Ru2O5 (C2/c), nitrogen on the oxygen site (site 3 of 3), 1/20 substitution | r²SCAN | substitution energy E_sub: 2.97 eV
Sn8Si7C (Cm), lead on the tin site (site 2 of 8), 1/24 substitution | PET-MAD-S 1.6 (machine-learned potential) | substitution energy E_sub: 0.63 eV
γ2-Al8Mn5, cobalt on the manganese site (next to 6 Al and 6 Mn), 1/10 substitution | MACE-MPA-0 (machine-learned potential) | substitution energy E_sub: -0.12 eV
AlInO3 (R3), zinc on the aluminum site (site 2 of 2), 1/8 substitution | DFT-LDA (remark: doubtful: it includes the strain energy of another functional's geometry) | substitution energy E_sub: 5.82 eV
Al5NiIrRu3 (P4mm), platinum on the nickel site, 1/4 substitution | r2SCAN+rVV10 | substitution energy E_sub: -0.93 eV
CdAg2SiS2Se2 (C2), zinc on the silver site, 1/8 substitution | MS1 (remark: doubtful: it includes the strain energy of another functional's geometry) | substitution energy E_sub: 0.41 eV
InPt6Nb (P4/mmm), tungsten on the niobium site, 1/4 substitution | PET-OMAD-S (machine-learned potential) | substitution energy E_sub: 1.92 eV
Ge13Si3 (R3m), Pb substituting for Ge (site 9 of 13), 1 in 39 | r²SCAN | substitution energy E_sub: 0.95 eV
AlB2-type TiB2 (P6/mmm), Pb substituting for Ti, 1 in 8 | PET-OMat-S (machine-learned potential) | substitution energy E_sub: 9.32 eV
TaKO3 (Pm-3m), radium on the potassium site, 1/8 substitution | optB88-vdW (remark: doubtful: it includes the strain energy of another functional's geometry) | substitution energy E_sub: -1.25 eV
SnIn2TeO8 (Cmmm), bismuth on the tin site, 1/4 substitution | HSE (remark: doubtful: it includes the strain energy of another functional's geometry) | substitution energy E_sub: 3.11 eV
Al10WNb (P312), mercury on the aluminum site (site 2 of 5), 1/40 substitution | r²SCAN | substitution energy E_sub: 2.04 eV
ScYSe2 (R-3m), chlorine on the selenium site, 1/14 substitution | AM05 (remark: doubtful: it includes the strain energy of another functional's geometry) | substitution energy E_sub: 1.07 eV
CuNi4La (F-43m), cobalt on the copper site, 1/4 substitution | HSE (remark: doubtful) | substitution energy E_sub: -1.92 eV
Ru6MoNb (P4/mmm), tungsten on the niobium site, 1/4 substitution | PET-OMat-S (machine-learned potential) | substitution energy E_sub: 0.34 eV
BiGaIn6 (P4/mmm), cadmium on the indium site (next to 4 Ga and 8 In), 1/24 substitution | HSE (remark: doubtful) | substitution energy E_sub: -0.02 eV